Computed values

Task: estimate the hybrid DFT (HSE06) result for interstitial F atom in the vicinity of the a-HfO₂/a-InGaZn₄O₇ interface (distance to interface 1 = 4.6 Å, in a-HfO₂, CN(Hf) = 2 at q = +1, CN(Hf) = 3 at q = -1) (remark: one site in one model; shallow levels aren't counted; includes a wider rearrangement of the stack; its depth differs with its charge).
Answer: stable charge with the Fermi level at the VBM of amorphous InGaZn4O7 1 e and stable charge with the Fermi level at the CBM of amorphous InGaZn4O7 -1 e